First-principles data

cubic ZnIr2Te4 (Fd-3m) / r²SCAN+rVV10 / electron density of states mass: 2.1 m_e / effective density of conduction states at 300 K: 7.4e+19 per cm³ / distance to the next conduction band: 0.00 eV / hole mass: 2.2 m_e / hole density of states mass: 11 m_e / effective density of valence states at 300 K: 9.5e+20 per cm³
monoclinic Cs3Sm2TmSe6 (C2/m) / HSE06 hybrid DFT (remark: 4f levels left out) / calculated band gap: 2.6 eV
triclinic C26H22Cu3N8O10 (P-1) / r²SCAN+rVV10 / elastic constant (C24): -0.7 GPa / elastic constant (C25): 5.4 GPa / elastic constant (C26): 2.8 GPa / elastic constant (C34): -0.8 GPa / elastic constant (C35): 4.8 GPa / elastic constant (C36): 4.0 GPa
Ta2VAu2 (I4/mmm) / r2SCAN meta-GGA / states at the Fermi level: 0.69 per eV per atom
tetragonal MnPt5Ga (P4/mmm) / r2SCAN meta-GGA / resistivity times mean free path along worst axis: 11.5 ×10⁻¹⁶ Ω m² / spin polarisation of current: 20 %
monoclinic BaAgInP2 (C2/m) / r²SCAN+rVV10 shifted to the HSE06 gap / refractive index at long wavelengths: 3.27 / electronic permittivity: 10.7 / refractive index at 589 nm: 3.76 / birefringence at long wavelengths: 0.125 / birefringence at 589 nm: 0.192 / onset of direct absorption at 1 per μm: 0.93 eV
Au8Ga2Si (C2/m) / r2SCAN meta-GGA / states at the Fermi level per eV per atom of its element (Au 5d): 0.082 / states at the Fermi level per eV per atom of its element (Ga 4s): 0.15 / states at the Fermi level per eV per atom of its element (Ga 4p): 0.25 / states at the Fermi level per eV per atom of its element (Si 3p): 0.37
orthorhombic Fr2LiAs (Cmcm) / r²SCAN+rVV10 shifted to the HSE06 gap / refractive index at 589 nm (along a): 3.30 / refractive index at 589 nm (along b): 3.52 / refractive index at 589 nm (along c): 3.63
tetragonal TaPd (P4/nmm) / r2SCAN meta-GGA / states at the Fermi level: 0.48 per eV per atom
NaLi2BP2O8 (P-1) / r2SCAN meta-GGA / bulk over shear modulus: 1.73 / longitudinal sound speed: 6.66 km/s / transverse sound speed: 3.80 km/s / mean sound speed: 4.22 km/s / Debye temperature: 575 K / minimum lattice thermal conductivity: 1.7 W/(m K)
KLiPuS3 (Cmcm) / r2SCAN meta-GGA / band centre from the valence band top (filled shells, S 3p): -1.90 eV
Fr8CmO6 (P-1) / r²SCAN+rVV10 / other spins edge below the valence band top: 0.70 eV / other spins edge above the conduction band bottom: 0.03 eV
BiZrGe2O8 (I-4m2) / r2SCAN meta-GGA / reflectance (450 nm): 11 % / reflectance (550 nm): 14 % / reflectance (633 nm): 15 % / reflectance (650 nm): 14 %
Mg2PdSn (Pmmn) / r2SCAN meta-GGA / interband ε2 (3 eV): 11 / interband ε2 (5 eV): 5.4
orthorhombic Au4GaSn (Cmc2_1) / r2SCAN meta-GGA / reflectance (450 nm): 74 % / reflectance (550 nm): 78 % / reflectance (633 nm): 79 % / reflectance (650 nm): 80 %
orthorhombic Mg2Rh3Ge (Cmmm) / r2SCAN meta-GGA / nearest neighbours (Rh–Ge): 2.52 Å / nearest neighbours (Mg–Rh): 2.61 Å
tetragonal CuScOS (P4/nmm) / r2SCAN meta-GGA / electron density of states mass: 6.6 m_e / effective density of conduction states at 300 K: 4.3e+20 per cm³ / distance to the next conduction band: 0.00 eV / hole mass: 1.1 m_e / hole density of states mass: 3.3 m_e / effective density of valence states at 300 K: 1.5e+20 per cm³
trigonal AcCoRuO6 (P312) / r²SCAN+U / states at Fermi level with spin-orbit coupling: 0.41 per eV per atom
monoclinic vanadium(II) phosphate (P2_1/c) / r²SCAN+U shifted to the HSE06 gap / onset of direct absorption at 1 per μm: 3.58 eV / calculated onset above band gap: 0.29 eV / onset of direct absorption at 10 per μm: 5.60 eV / direct absorption at 589 nm: 0.00 per μm / efficiency of an ideal solar cell 0.5 μm thick by direct absorption: 1.0 %
orthorhombic YScNi2 (Amm2) / r2SCAN meta-GGA / states at the Fermi level per eV per atom of its element (Y 4d): 0.78 / states at the Fermi level per eV per atom of its element (Sc 3d): 0.85 / states at the Fermi level per eV per atom of its element (Ni 3d): 0.34
tetragonal Mg2Au2Ga (P4/mbm) / r2SCAN meta-GGA / nearest neighbours (Mg–Au): 2.71 Å / nearest neighbours (Au–Ga): 2.74 Å
trigonal lead metaantimonate (P-31m) / r²SCAN+SOC / valence spin splitting: 0.00 meV / valence spin splitting coefficient α: 0.00 eV Å / conduction spin splitting: 0.00 meV / conduction spin splitting coefficient α: 0.00 eV Å
tetragonal BiAuOTe (P4/nmm) / r2SCAN meta-GGA / electrons per atom (filled shells, Bi 6s): 1.8 / band centre from the valence band top (filled shells, Bi 6s): -10.63 eV / electrons per atom (filled shells, Bi 6p): 1.6 / band centre from the valence band top (filled shells, Bi 6p): -4.87 eV / electrons per atom (filled shells, Au 5d): 9.8 / band centre from the valence band top (filled shells, Au 5d): -4.27 eV
orthorhombic Cu2AuZn5 (Fmmm) / r2SCAN meta-GGA / nearest neighbours (Cu–Zn): 2.57 Å / nearest neighbours (Zn–Zn): 2.60 Å / nearest neighbours (Au–Zn): 2.70 Å
cubic WFe4Ru (F-43m) / r2SCAN meta-GGA / plasma frequency: 2.97 eV / rms Fermi velocity: 2.08 ×10⁵ m/s / resistivity times mean free path: 14.8 ×10⁻¹⁶ Ω m² / spin polarisation of current: 55 %
hexagonal TiMnAs (P-62m) / r2SCAN meta-GGA / states at the Fermi level per eV per atom of its element (Ti 3d): 0.77 / states at the Fermi level per eV per atom of its element (Mn 3d): 0.60 / states at the Fermi level per eV per atom of its element (As 4s): 0.006 / states at the Fermi level per eV per atom of its element (As 4p): 0.058
triclinic Li5Mn3O8 (P1) / HSE06 hybrid DFT / calculated band gap: 2.5 eV
LiCaHg (Cmcm) / r2SCAN meta-GGA / interband ε2 (3 eV): 2.6 / interband ε2 (5 eV): 2.6
monoclinic Am4NiCu3 (Pm) / r2SCAN meta-GGA / electrons per atom (filled shells, Cu 3d): 9.7 / band centre from the Fermi level (filled shells, Cu 3d): -3.27 eV
orthorhombic MnSiPO (Pmc2_1) / r2SCAN meta-GGA / net moment: 0.0 μB/atom
triclinic TlH3As4O12 (P1) / r2SCAN meta-GGA / energy above hull: 0.0 meV/atom / cohesive energy: 3.94 eV/atom / density: 4.61 g/cm³ / formation energy with spin-orbit coupling: -1.194 eV/atom
tetragonal Ni2RuZn (P4/mmm), 99Ru Mössbauer effect / r2SCAN meta-GGA / isomer shift against Ru metal (Ru): 0.00 mm/s / quadrupole coupling (Ru): -0.05 mm/s / field gradient Vzz (Ru): -0.68 ×10²¹ V/m² / field gradient's asymmetry (Ru): 0.00